r2SCAN meta-GGA run on amorphous Ga-Zn mixed oxide with a molar Ga-to-Zn ratio of 1:5, Zn atom (bonded to 4 O at 1.94 to 2.00 Å) (the 3rd highest in coupling of 3 such), defect-free, quenched sample 7 (remark: such values missed their lab check; a learned potential made the glass) finished: ⁶⁷Zn NMR quadrupolar coupling parameter C_Q = -11.3 MHz, EFG asymmetry parameter η = 0.76
LAK on r2SCAN geometries run on amorphous Ga-Zn mixed oxide with a molar Ga-to-Zn ratio of 1:2, Zn atom (bonded to 4 O; 3.74 Å from the defect) at an O vacancy holding two H (charge +2; as one H on metal and a hydroxyl; the missing O was bonded to 1 Ga and 3 Zn; nearest metals Ga at 1.7 Å, Zn at 2.1 Å, Zn at 2.3 Å, Zn at 2.9 Å and Ga at 3.4 Å) (remark: such values missed their lab check; a learned potential made the glass) finished: ⁶⁷Zn NMR quadrupolar coupling parameter C_Q = -17.6 MHz